DFT results

## MgO (magnesia), complex formed by a Mg monovacancy and an O monovacancy, net charge -2 e
r²SCAN results
remark: such values missed their lab check, which had only other elements; the frozen core may make Mg's shifts 10 to 20% too large
initial-state Mg 2p core-level shift (CLS) in binding energy vs. pristine bulk, mean over 4 atoms 2.3 Å from the defect centre: -0.77 eV
initial-state Mg 2p core-level shift (CLS) in binding energy vs. pristine bulk, mean over 4 atoms 3.1 Å from the defect centre: -0.82 eV
initial-state Mg 2p core-level shift (CLS) in binding energy vs. pristine bulk, mean over 3 atoms 3.7 Å from the defect centre: -0.80 eV
initial-state Mg 2p core-level shift (CLS) in binding energy vs. pristine bulk, mean over 3 atoms 4.4 Å from the defect centre: -0.92 eV